Computed values

Cd₅HgS₅Se (space group Pm); r²SCAN; hole conductivity effective mass (directional harmonic mean) 0.356 m_e; mixing energy relative to Cd₆S₅Se and Hg₆S₅Se in the R3m structure -0.779 meV/atom
CuZnAs (space group Cmc21), Si substituting for As, 1 in 8; r²SCAN; a 4.117 Å; b lattice parameter 7.132 Å; lattice parameter c 7.202 Å; mean dopant-site bond length (CN = 7) 2.427 Å; atomic volume change ΔΩ/Ω0 -0.645 %
In₂GaP₂As (space group Cm); RS-DDH; calculated largest energy gap near the Fermi level 1.055 eV; calculated energy of the lowest unoccupied state relative to the highest occupied state 1.055 eV
Sr₃Cu₄Al₂ (space group C2/m), (1 1 0) slab, 8.0 Å film; r²SCAN; surface energy γ 1.0 J m-2
Zr₃RhGa₅ (space group P-62m), (10-10) slab, 22.9 Å film; PBEsol; electronic DOS in a window of about ±0.2 eV centered on the Fermi energy 0.365 states/eV per atom
CeSn (space group P6₃/mmc), (10-10) slab, 15.1 Å film; BEEF-vdW; calculated band gap 0.0 eV
CaZnAsCl (space group R-3m); rVV10; lowest Γ-point phonon frequency excluding acoustic modes (imaginary reported as negative) 38.12 cm^-1
Ti2Nb2CN3 (space group P4/mmm), neutral C-on-N antisite (next to 2 Nb and 4 Ti), 32-atom cell; r²SCAN; average outward relaxation of the first-neighbor shell around the defect -0.044 Å; largest atomic shift in the host crystal 0.046 Å
ordered Hf₀.₇₅Zr₀.₂₅Se₁.₅Te₀.₅ (space group Cm), sheet, 2 layers; rVV10; energy of cleavage 0.4 J m-2
ScTiCu₄Al₂ (space group I4₁/amd), (1 1 0) slab, 4.3 Å film; HSE06 (remark: doubtful: it includes the strain energy of another functional's geometry); surface energy γ 1.8 J m-2
Sr₃Cr₂O₈ (space group C2), (1 0 0) slab, 4.3 Å film; LDA; net magnetization 0.2 μ_B/atom
Sr2Pd4ZnP3 (space group C222), Au substituting for Pd (site 1 of 3), 1 in 12; rev-vdW-DF2 (remark: doubtful: it includes the strain energy of another functional's geometry); substitution energy E_sub 0.6 eV
TaW₃Mo₄Ru₄Pt₄ (space group Immm); PBEsol; electronic DOS in a window of about ±0.4 eV centered on the Fermi energy 0.632 states/eV per atom; G_Hill 169.2 GPa; Hill-averaged Young's modulus 429.9 GPa; Γ-point frequency of the computational cell's topmost phonon branch 236.1 cm^-1; mixing energy relative to WMoRuPt and TaMoRuPt in the Pmmm structure -3.543 meV/atom; Hill-averaged Poisson ratio 0.270
Ga₅NAs₄ (space group Imm2), (1 0 0) slab, 5.8 Å film; PBEsol; surface energy γ 0.7 J m-2
La₂RuCo₃ (space group P6₃/mmc), Ir_Ru, 1 in 6; PBEsol; electronic DOS in a window of about ±0.4 eV centered on the Fermi energy 1.308 states/eV per atom
MgYRh (space group P-62m), (10-10) slab, 18.8 Å film; r2SCAN+SOC; work function Φ 3.0 eV
Cu₃AsTe₄ (space group I-42m), neutral Cᵢ, 32-atom cell; r²SCAN; electronic DOS in a window of about ±0.4 eV centered on the Fermi energy 0.394 states/eV per atom
Cu₅Sn (space group Cmmm), (1 0 0) slab, 3.8 Å film; r²SCAN; surface energy γ 1.3 J m-2
Mn₆Co₅Pt (space group Immm), (0 0 1) slab, 18.2 Å film; r²SCAN; surface energy γ 2.4 J m-2
SrMgAg (space group Pnma); PET-MAD-S 1.6 (machine-learned potential); lowest Γ-point phonon frequency excluding acoustic modes (imaginary reported as negative) 50.34 cm^-1
CaPtGa5 (space group P4/mmm), Cd substituting for Ga (12-fold site), 1 in 20; SCAN+rVV10 (remark: doubtful: it includes the strain energy of another functional's geometry); substitution energy E_sub 0.2 eV
Ta2WMo2Si3 (space group C2/c), Pb substituting for Ta, 1 in 8; TM (remark: doubtful: it includes the strain energy of another functional's geometry); substitution energy E_sub 4.6 eV
Y₃PdAg₂ (space group P-3m1), (11-20) slab, 5.0 Å film; r2SCAN+SOC; work function Φ 3.1 eV
Ca3V2O7 (space group I4/mmm); HSE06; calculated band gap 0.0 eV
SrLaCu₂As₂ (space group P-3m1), Sc_Sr, 1 in 4; SG4; electronic DOS in a window of about ±0.4 eV centered on the Fermi energy 0.476 states/eV per atom
Mg₂Ga₂AlVS₆Se₂ (space group Cm); rSCAN (remark: doubtful: it includes the strain energy of another functional's geometry); enthalpy of formation -1.1 eV/atom
Hf₃PtSe₈ (space group C2/m), neutral v_Hf (site 1 of 2), 36-atom cell; HSE06+D3(BJ) (remark: doubtful); calculated largest energy gap near the Fermi level 0.624 eV
B-Nb₂O₅ (space group C2/c), Ga_Nb, 1 in 8; r²SCAN; calculated energy of the lowest unoccupied state relative to the highest occupied state 0.975 eV
RbVCl₆ (space group Imm2); PBEsol (remark: doubtful); electron effective mass m* 1.78 m_e
Rb₂KRhF₆ (space group Fm-3m), (1 1 0) slab, 6.3 Å film; HISS; E_vac − E_VBM 6.8 eV
CrPt2Al (space group P4/mmm), neutral Cr vacancy, 32-atom cell; MS1; electronic DOS in a window of about ±0.4 eV centered on the Fermi energy 0.458 states/eV per atom; spin polarization near EF 33.60 %; M_tot per cell 26.02 μ_B; largest local spin magnetic moment μ_spin 3.384 μ_B
MnCo₂Ge (space group I4/mmm); r²SCAN; a 4.020 Å; lattice parameter c 5.685 Å; volumetric mass density 8.872 g/cm^3; mean nearest-neighbour distance 2.462 Å; average bond length from Mn to its 8 closest atoms 2.462 Å